Simulation summary

Crystal & System & Method & Remark & Reactive adsorption energy from the gas (negative if exothermic) [eV] \\
\hline
3-hexyne adsorbed on α-cristobalite SiO2(101) with 2.4 OSiMe3 and 2.4 OH per nm² & coverage 0.61 per nm², reacted: C7H13 (with CH3 from the surface, on Si) & r²SCAN+rVV10 & not checked against measurements; one of several forms of this termination; other products may be lower & -1.62 \\
NH on amorphous Al2O3 with 7.2 OH/nm² & coverage 0.90 per nm², reacted: NH2 (with H from the surface, on O) & r²SCAN+rVV10 & not checked against measurements; one small patch, and a learned potential made the glass; the surface is metastable, as it has a lower form; other products may be lower & -2.12 \\
trisilylamine adsorbed on bare Si(100), with buckled dimers (p(2×2)) & coverage 0.85 per nm², reacted: split into Si3NH8 (on Si) and H (on Si), 1 Si-H bond opened & ωB97M-V//r²SCAN+rVV10 & the same calculation in r2SCAN+rVV10 missed its lab check; other products may be lower & -2.91 \\
Si2Cl6 on amorphous HfO2 with 6.7 OH/nm² & coverage 0.84 per nm², reacted: split into Si2Cl5 (on O) and Cl (unbound), 1 Si-Cl bond opened & HSE06-D3//r²SCAN+rVV10 & not checked against measurements; one small patch, and a learned potential made the glass; other products may be lower & -2.59 \\
CF3COOH/(2×1)-O/Mo(110) with half a monolayer of threefold-site O & coverage 0.89 per nm², reacted: split into C2O2F3 (on Mo) and H (on Mo), 1 O-H bond opened & rev-vdW-DF2 & not checked against measurements; other products may be lower & -1.38 \\
RuO4 adsorbate on the clean (0001) surface of ruthenium & coverage 0.99 per nm², reacted: split into RuO2 (on Ru) and 2 × O (on Ru), 2 Ru-O bonds opened & rev-vdW-DF2 & the same calculation in r2SCAN+rVV10 missed its lab check; other products may be lower & -5.96 \\
HCl adsorbed on hydroxylated monoclinic ZrO2(-111), with 4.5 bridging OH per nm² & coverage 0.75 per nm², reacted: split into Cl (on Zr) and H (on O), 1 Cl-H bond opened & ωB97M-V//r²SCAN+rVV10 & not checked against measurements & -1.81 \\
O2 on H-terminated Si0.5Ge0.5(100)-(2×1), with one H per dimer atom & coverage 0.82 per nm², reacted: 2 of its O on 1 Si, inserted into a surface bond, and in the surface 1 Si-Si bond opened & rev-vdW-DF2//r²SCAN+rVV10 & not checked against measurements; one random arrangement of the alloy; other products may be lower & -2.13 \\
CH2 on β-Si3N4(0001) with surface coverages of 6.0 NH2/nm² and 6.0 NH/nm² & coverage 0.67 per nm², reacted: CH3 (with H from the surface, on N) & RPBE-D3//r²SCAN+rVV10 & not checked against measurements; other products may be lower & -4.00 \\
BCl3/wz-ZnO(10-10) (clean) & coverage 0.75 per nm², reacted: split into BCl2 (on O and Zn) and Cl (on Zn), 1 B-Cl bond opened & HSE06-D3//r²SCAN+rVV10 & not checked against measurements; other products may be lower & -3.05 \\